DFT results

[r²SCAN+rVV10] SiBCN glass (H atomic fraction 8%, model stoichiometry Si28B24N54C8H10), reaction B-N + NH3 → B-NH2 + H-N of one molecule with one B-N bond, at one 1.48 Å bond picked for a low transition state, with the attacked B bonded to 2 N and 1 C, and the leaving N to 2 B and 1 Si at angles of 102° and 112° to the bond, in the product (remark: the glass is a bond-switching model; other bonds change too; the molecule falls apart with next to no barrier): leaving-group distance d(B–N_lg) at the attacked B = 2.80 Å, interatomic distance from the attacked B center to the N of the reacting molecule = 1.42 Å, distance between the N of the molecule and the transferred H = 2.28 Å, N···H distance (leaving atom to transferred atom) = 1.03 Å